{"compound": "BaAl2Se4", "space_group": "P4/nbm", "method": "r2SCAN+rVV10", "shortest Al–Se bond length [angstrom]": 2.40, "shortest Ba–Se bond length [angstrom]": 3.39}
{"compound": "ScNiIr", "space_group": "Imma", "method": "r2SCAN", "mean atoms-in-molecules (AIM) charge on Sc [e]": 1.60, "mean atoms-in-molecules (AIM) charge on Ni [e]": -0.30, "mean atoms-in-molecules (AIM) charge on Ir [e]": -1.30}
{"compound": "Mg₂RhIn", "space_group": "I4̄m2, No. 119", "method": "r2SCAN", "g(EF) [per eV per atom]": 0.33}
{"compound": "Mg5Ag6Au", "space_group": "Immm", "method": "r2SCAN", "imaginary dielectric function ε2 (interband only) at 0.5 eV": 133, "imaginary dielectric function ε2 (interband only) at 0.75 eV": 32, "imaginary dielectric function ε2 (interband only) at 1 eV": 14, "imaginary dielectric function ε2 (interband only) at 1.25 eV": 6.9, "imaginary dielectric function ε2 (interband only) at 1.5 eV": 5.0, "imaginary dielectric function ε2 (interband only) at 2 eV": 7.5}
{"compound": "Cs6CdS4", "space_group": "P63mc", "method": "r2SCAN+rVV10 shifted to the HSE06 gap", "direct absorption edge (α = 1 μm⁻¹) [eV]": 2.98, "calculated optical absorption onset relative to Eg [eV]": 0.18, "direct absorption edge (α = 10 μm⁻¹) [eV]": 3.85, "direct contribution to the absorption coefficient at 589 nm [per μm]": 0.00, "photovoltaic efficiency limit of a 0.5 μm film from direct optical transitions [%]": 4.5}
{"compound": "Rb₃CeF₆", "space_group": "Fm3̄m, No. 225", "method": "r2SCAN+U", "average QTAIM atomic volume of Rb [Å³]": 29.9, "average QTAIM atomic volume of Ce [Å³]": 18.0, "average QTAIM atomic volume of F [Å³]": 20.8}
{"compound": "CuFeIrO6", "space_group": "C2/c", "system": "193Ir Mössbauer spectrum", "method": "r2SCAN", "isomeric shift of iridium referred to Ir metal [mm/s]": 0.65}
{"compound": "La6Ru2In", "space_group": "C2/m", "method": "r2SCAN", "mean atoms-in-molecules (AIM) charge on La [e]": 0.83, "mean atoms-in-molecules (AIM) charge on Ru [e]": -1.62, "mean atoms-in-molecules (AIM) charge on In [e]": -1.76}
{"compound": "TlScGeCl₆", "space_group": "P312, No. 149", "method": "r2SCAN + spin-orbit coupling", "valence-band spin-splitting energy [meV]": 0.00, "coefficient α of the SOC-induced valence-band spin splitting [eV Å]": 0.06, "conduction-band spin splitting Δc [meV]": 61}
{"compound": "ScFeGe", "space_group": "P6̄2m, No. 189", "method": "r2SCAN", "logarithmic volume derivative of the magnetic moment": 0.65, "bulk modulus [GPa]": 110}
{"compound": "Ag₅PSe₆", "space_group": "C2/m, No. 12", "method": "r2SCAN", "wavelength of the dip in R(λ) [nm]": 570, "dip reflectance [%]": 27}
{"compound": "Li2Sr3Si2", "space_group": "Pbcm", "method": "r2SCAN", "conduction-band density-of-states effective mass [mₑ]": 0.60, "CB effective density of states at 300 K [cm^-3]": 1.2e+19, "energy of the next conduction band above the lowest one [eV]": 0.07, "effective mass of a hole (m*h) [mₑ]": 0.69, "effective hole mass for density of states calculations [mₑ]": 0.71, "VB effective density of states at 300 K [cm^-3]": 1.5e+19}
{"compound": "SbPF₆", "space_group": "Pm, No. 6", "method": "r2SCAN+rVV10", "average QTAIM atomic volume of Sb [Å³]": 19.4, "average QTAIM atomic volume of P [Å³]": 13.6, "average QTAIM atomic volume of F [Å³]": 15.8}
{"compound": "Sr₂SnAs₂", "space_group": "P4/mbm, No. 127", "method": "r2SCAN+rVV10", "Sn 5s electron count per atom (filled states)": 1.8, "normalized first moment of the occupied Sn 5s projected density of states about EF [eV]": -7.00, "Sn 5p electron count per atom (filled states)": 2.9, "normalized first moment of the occupied Sn 5p projected density of states about EF [eV]": -2.53, "As 4s electron count per atom (filled states)": 1.8, "normalized first moment of the occupied As 4s projected density of states about EF [eV]": -11.10}
{"compound": "C13H20O7", "space_group": "P21", "method": "r2SCAN+rVV10", "average QTAIM atomic volume of C [Å³]": 7.7, "average QTAIM atomic volume of H [Å³]": 6.3, "average QTAIM atomic volume of O [Å³]": 14.5}
{"compound": "Zn3MnCr8Te16", "space_group": "R3m", "method": "r2SCAN+rVV10", "calculated band gap in the presence of spin-orbit coupling [eV]": 0.00}
{"compound": "MgTi2Pt4Zn", "space_group": "R-3m", "method": "r2SCAN", "magnesium electric field gradient (Vzz) [×10²¹ V/m²]": -0.06, "asymmetry parameter of the electric field gradient at Mg": 0.00, "size of the Mg NMR quadrupolar coupling CQ [MHz]": 0.284, "highest zero-field quadrupole resonance frequency of the Mg nuclei [MHz]": 0.085, "titanium electric field gradient (Vzz) [×10²¹ V/m²]": 0.30, "asymmetry parameter of the electric field gradient at Ti": 0.00}
{"compound": "BiTiTeO6", "space_group": "P-31c", "method": "r2SCAN", "volume [Å³ per atom]": 13}
{"compound": "LiCuF₆", "space_group": "C2/c, No. 15", "method": "r2SCAN shifted to the HSE06 gap", "index of refraction at 27° to the a-axis for a wavelength of 589 nm": 2.54, "real part of the refractive index for E ∥ b at 589 nm": 2.56, "index of refraction at 589 nm for light polarized 29° from the c-axis": 2.67}
{"compound": "SrRhF₆", "space_group": "R3̄, No. 148", "method": "r2SCAN", "μ0M [T]": 0.11}
{"compound": "Sc₄MgAgIn₂", "space_group": "R3̄m, No. 166", "method": "r2SCAN", "total magnetic moment per atom [μB/atom]": 0.0}
{"compound": "Gd₃Si₆N₁₁", "space_group": "P4bm, No. 100", "system": "gadolinium-155 Mössbauer spectra", "method": "r2SCAN", "mean IS (vs. SmPd₃ source) [mm/s]": 0.55}
{"compound": "potassium hexafluoroarsenate(V)", "space_group": "R3̄, No. 148", "method": "r2SCAN", "hole effective mass in the ab plane [mₑ]": 10, "hole effective mass along [001] [mₑ]": 19}
{"compound": "Ce4Mg5Ge6", "space_group": "Cmc21", "method": "r2SCAN", "total magnetic moment per atom [μB/atom]": 0.0}